Calculated properties

Calculations on an added C atom (bonded to 3 C at 1.41 to 1.55 Å; 0.9 Å into the 4H-SiC from the interface) at interstitial C (charge 0; 0.9 Å into the 4H-SiC from the interface) in a stack of SiO2 layer on the 4H-SiC(1-100) surface with HSE06 hybrid DFT (remark: one small model of the interface; includes a wider rearrangement of the stack; atoms move off their sites) yield a q_C (IAO, ground state) of 0.12 e.